Calculated properties

Compound  Case  Method  d_min(B–Ge), q = -1 [angstrom]
Ge-I  boron interstitial defect  hybrid DFT (HSE06)  2.00